Computed values

hybrid DFT (HSE06) gives rock salt OSr a calculated smallest direct gap of 4.89 eV and a calculated fundamental gap including spin–orbit effects of 4.77 eV. When it is measured, the smallest direct gap is 5.79 eV (NaCl type, single crystal, 2 K, direct gap at X point) and the band gap is 5.7 eV.
DFT (r2SCAN) predicts that orthorhombic O3SrZr (space group Pnma, #62) has a shear modulus G of 90 GPa and a tensile modulus of 227 GPa. In experiments on it, the Young's modulus is 169.5 GPa (perovskite, ceramic, pressureless sintered, nanoindentation).
DFT (r2SCAN) gives Ag8CoGe3Hg4O16 (space group C2, #5) an enthalpy of formation of -0.70 eV/atom.
DFT (r2SCAN) gives a (100) slab of σ-Nb2Pt a surface energy γ of 2.58 J/m².
DFT (r2SCAN) predicts that B6Hf3Nb2 (space group Cmmm, #65) has an enthalpy of formation of -0.89 eV/atom.
DFT (r2SCAN) predicts that AlRe2 (space group I4/mmm, #139) has a net magnetic moment μ of 0.00 μ_B/atom.
r2SCAN+rVV10 gives a (01-12) slab of Ni3Se8 (space group R-3, #148) a surface energy γ of 0.64 J/m².
DFT (r2SCAN) predicts that a (101) slab of InPtSr (space group Pnma, #62) has a ΔE_ads of undissociated N2 at the r²SCAN level of -0.16 eV.
DFT (r2SCAN) predicts that GeHfNi (space group Pnma, #62) has a formation energy of the most stable exchange antisite pair of 2.64 eV.
band alignment in G0W0 (on r2SCAN's bands) gives a (100) slab of AsNa3S3 (space group P213, #198) (remark: about 0.6 eV more on a face of like energy) a G0W0 ionization potential of 6.02 eV, an electron affinity χ at the G_0W_0 level of 1.72 eV, an OER overpotential χ(O₂) supplied by the G₀W₀ valence band edge at pH 7 of 0.76 eV and a limiting driving force for water splitting at pH 7 on the most stable surface (G0W0) of 0.76 eV.
the study of a defect in DD-RSH-CAM (with r2SCAN+rVV10's lattice and size correction) predicts that O_i in cinnabar (HgS) has an EC − ED (DD-RSH-CAM) of 1.65 eV and a DD-RSH-CAM depth of the defect's deepest level from the nearer band edge of 0.66 eV.
learned potential, on a structure that it relaxed and DFT didn't gives a (001) slab of CuHoIr (space group Imma, #74) an E_ads(H) from an ML potential on its own relaxed geometry without DFT relaxation of -0.86 eV, a MLIP adsorption energy of OH at the MLIP-relaxed geometry, without DFT relaxation of -1.33 eV and an E_ads(H) − E_ads(OH) (ML potential energies and geometry, not DFT-relaxed) of 0.47 eV.
DFT (r2SCAN) predicts that DyNaO2 (space group C2/c, #15) has a ρ_calc of 6.66 g/cm3 and an energy relative to the most stable decomposition products of -122 meV atom⁻¹.
r2SCAN+rVV10 predicts that AlIn2Ti5 (space group I4/mcm, #140) has a ρ_calc of 5.72 g/cm3, an energy relative to the most stable decomposition products of 11 meV atom⁻¹, an atomisation energy per atom of 4.48 eV/atom and a density of states at the Fermi level of 0.47 per eV per atom.
r2SCANh gives In16O40PbSr15 (space group P1, #1) an enthalpy of formation of -2.30 eV/atom.
r2SCAN+rVV10 predicts that HfTi5N6 (space group C2/m) (remark: 100% if the elements aren't told apart) has a dominant facet family's share of the equilibrium crystal shape (ECS) area of 67 %.
DFT-PBEsol predicts that v_N^0 in ordered Hf0.75Zr0.25N (space group P63/mmc, #194) has a net moment change per monovacancy (ΔM_vac) of 0.00 μ_B.
DFT (r2SCAN) predicts that a (210) slab of PdSmSn (space group Pnma, #62) has a surface energy γ of 1.13 J/m².
r2SCAN+rVV10 predicts that L10 TiGa (space group P4/mmm) has an incompressibility of 131 GPa.
DFT (r2SCAN) gives Y4Ga2O (space group I4/mmm) a net magnetic moment μ of 0.00 μ_B/atom.
DFT (r2SCAN) gives 9M-BaIrO3 (element: Ir) a ¹⁹³Ir isomer shift range δ_max − δ_min over all sites of 0.37 mm/s.
a hydrogen-like model (on r2SCAN+rVV10's band mass) predicts that Zn_In in zinc blende InP (remark: a hydrogen-like estimate) has an acceptor charge transition level referenced to the VBM of 0.04 eV and an energy separation between the deepest defect level and the nearest band edge of 0.04 eV.
r2SCAN+rVV10 predicts that SeV2 (space group P4/nmm, #129) has a calculated energy band gap of 0.00 eV.
DFT (r2SCAN) gives v_La^0 in CrLaO3 (space group Pnma, #62) a net moment change per monovacancy (ΔM_vac) of 0.21 μ_B.
r2SCAN+rVV10 gives Cu3TaTe4 (space group I-42m) an incompressibility of 61 GPa.
DFT (r2SCAN) gives MoN2Zr (space group P-6m2, #187) a volume per atom of 11.1 Å³ per atom.
the study of adsorption in HSE06 (starting from r2SCAN's structures) predicts that a (103) slab of BaP2Rh5 (space group Immm, #71) has a H adsorption energy (HSE06) of -0.82 eV, an adsorption energy E_ads of CO calculated with the HSE06 hybrid functional of -2.147 eV and a HSE06-calculated ΔE_H* − ΔE_CO* of 1.33 eV.
the study of a defect (r2SCAN, against HSE06's band edges) gives As_Si in 2H-CSi an E_form (mid-gap Fermi level, growth conditions favoring the defect) of 1.83 eV.
DFT (r2SCAN) predicts that Bi4Nd3Ni3 (space group I-43d, #220) has a shear modulus G of 30 GPa and a tensile modulus of 79 GPa.
DFT (r2SCAN) gives a (01-18) slab of AuC2Hf4N (space group R-3m, #166) a surface energy γ of 1.63 J/m².
DFT (r2SCAN) gives F_i in Cu5Mg (space group R32, #155) an interstitial fluorine binding energy of 1.38 eV, a partial atomic volume of a single added F atom of 17.7 Å^3 and a change in the cell's net magnetic moment due to a single fluorine interstitial of 0.00 μ_B.
DFT-PBEsol gives v_Pt^0 in BaPt (space group P63/mmc, #194) (Pt-rich) an energy of formation of 1.69 eV.